{"compound": "orthorhombic ordered Hf0.5Zr1.5N", "space_group": "No. 38", "system": "(010) slab, thickness t = 3.8 Å", "method": "r2SCAN+SOC", "calculated band-gap energy [eV]": 0.0}
{"compound": "monoclinic ordered Hf0.5Ti0.5GeO4", "space_group": "No. 8", "system": "nitrogen substitutional on oxygen (N_O) (site 4 of 8), 1 out of 24", "method": "RS-DDH", "calculated widest DOS gap near the Fermi level E_F [eV]": 3.753, "calculated HOMO-LUMO energy gap ΔE_HL [eV]": 3.753, "total magnetization of the cell [Bohr magnetons]": 1, "max. atomic spin moment m_s [Bohr magnetons]": 0.707}
{"compound": "hexagonal SnSSe", "space_group": "No. 186", "system": "two-dimensional crystal, layer count 1", "method": "LDA", "harmonic average of the effective mass of holes over crystal directions [m_e]": 0.347}
{"compound": "monoclinic NbW3Mo6", "space_group": "No. 11", "system": "(010) slab, thickness t = 4.4 Å", "method": "HSE06", "average DOS within approximately ±0.2 eV of the Fermi level [states/eV per atom]": 0.777}
{"compound": "tetragonal CaNbRh2", "space_group": "No. 123", "system": "(110) slab, thickness t = 11.1 Å", "method": "rVV10", "average DOS within approximately ±0.2 eV of the Fermi level [states/eV per atom]": 0.812}
{"compound": "Rb2OsF6", "space_group": "P-3m1", "system": "neutral F interstitial, 27-atom cell", "method": "PBEsol", "average DOS within approximately ±0.4 eV of the Fermi level [states/eV per atom]": 0.417, "DOS spin polarization near E_F [%]": -84.48, "total magnetization of the cell [Bohr magnetons]": 5, "max. atomic spin moment m_s [Bohr magnetons]": 1.212}
{"compound": "orthorhombic TiCoAl", "space_group": "No. 63", "system": "neutral aluminum monovacancy (V_Al), calculated in a cell of 36 atoms", "method": "BEEF-vdW", "average DOS within approximately ±0.4 eV of the Fermi level [states/eV per atom]": 0.885}
{"compound": "rhombohedral Mo3Te4", "space_group": "No. 148", "system": "bismuth substitutional on molybdenum (Bi_Mo), 1 out of 12", "method": "HSE06", "remark": "doubtful: it includes the strain energy of another functional's geometry", "ΔE_sub [eV]": 2.7}
{"compound": "monoclinic Y5CS5", "space_group": "No. 12", "method": "PBEsol", "remark": "without LO-TO splitting", "highest optical phonon frequency at Γ [1/cm]": 428}
{"compound": "tetragonal CaMnNiP2", "space_group": "No. 119", "system": "(100) slab, thickness t = 7.5 Å", "method": "rMS-RPBEl", "average DOS within approximately ±0.2 eV of the Fermi level [states/eV per atom]": 0.467, "DOS spin polarization near E_F [%]": 9.32, "max. atomic spin moment m_s [Bohr magnetons]": 3.213}
{"compound": "InGaS3", "space_group": "P61", "method": "HSE06", "remark": "doubtful: it includes the strain energy of another functional's geometry", "formation enthalpy [eV/atom]": -0.7}
{"compound": "monoclinic TeSe5", "space_group": "No. 5", "system": "(100) slab, thickness t = 15.8 Å", "method": "PBEsol", "⟨d_NN⟩ [Å]": 2.450, "vertical distance between the film's topmost and bottommost nuclei [Å]": 14.34, "minimum atomic pair distance r_min [Å]": 2.325}
{"compound": "RbBr2Cl", "space_group": "Cm", "system": "(010) surface, 7.7 Å film", "method": "r2SCAN", "E_vac − E_CBM [eV]": 3.9}
{"compound": "tetragonal La4Sc", "space_group": "No. 139", "system": "(101) slab, thickness t = 7.2 Å", "method": "HSE06", "calculated band-gap energy [eV]": 0.0}
{"compound": "Rb5H3Cl2", "space_group": "C2/m", "system": "(100) surface, 12.5 Å film", "method": "HSE06", "vertical distance between the film's topmost and bottommost nuclei [Å]": 10.88, "minimum atomic pair distance r_min [Å]": 2.585}
{"compound": "monoclinic CdMg3Zn2O6", "space_group": "No. 8", "method": "r2SCAN", "electron band mass [m_e]": 0.29}
{"compound": "trigonal AgAl5", "space_group": "No. 156", "system": "indium substitutional on aluminum (In_Al) (site 6 of 10), 1 out of 40", "method": "HISS", "average DOS within approximately ±0.4 eV of the Fermi level [states/eV per atom]": 0.311}
{"compound": "MgMoN2", "space_group": "P63/mmc", "system": "Hf substituting for Mo, 1 in 8", "method": "HSE06", "calculated widest DOS gap near the Fermi level E_F [eV]": 0.357, "calculated HOMO-LUMO energy gap ΔE_HL [eV]": 0.000}
{"compound": "cubic CoPtSi", "space_group": "No. 216", "system": "(110) slab, thickness t = 9.6 Å", "method": "PBEsol+DMFT", "highest long-lived on-site d-electron moment in the paramagnetic (PM) phase [Bohr magnetons]": 0.935, "max. d-shell μ_inst [Bohr magnetons]": 1.543, "quasi-particle mass in units of the bare band mass": 2.640}
{"compound": "rhombohedral MgRh2BiO6", "space_group": "No. 146", "system": "carbon substitutional on oxygen (C_O) (3-fold site), 1 out of 24", "method": "r2SCAN+rVV10", "ΔE_sub [eV]": 4.6}
{"compound": "hexagonal Au5Al", "space_group": "No. 189", "system": "(10-10) slab, thickness t = 8.6 Å", "method": "HSE06", "remark": "doubtful: it includes the strain energy of another functional's geometry", "surface formation energy [J m⁻²]": 1.0}
{"compound": "triclinic LaAu3As2", "space_group": "No. 2", "system": "lutetium substitutional on lanthanum (Lu_La), 1 out of 4", "method": "r2SCAN", "remark": "doubtful: it includes the strain energy of another functional's geometry", "ΔE_sub [eV]": 1.3}
{"compound": "monoclinic Ga2AlNP2", "space_group": "No. 8", "system": "neutral gallium monovacancy (V_Ga) (site 1 of 4), 36-atom supercell, referenced to the pure elements", "method": "r2SCAN+rVV10", "formation enthalpy [eV]": 1.0}
{"compound": "rhombohedral MgY3Sc3Se8", "space_group": "No. 166", "system": "neutral carbon interstitial (C_i), 30-atom supercell, referenced to the pure elements", "method": "PBEsol", "formation enthalpy [eV]": 2.8}